First-principles data

crystal & symmetry & method & remark & alloy formation enthalpy from the Fmm2 parent compounds In2Al2P3As and Ga2Al2P3As [meV per atom] \\
\hline
InGaAl2P3As & No. 8 & r²SCAN+D4 & doubtful: it includes the strain energy of another functional's geometry & -0.499 \\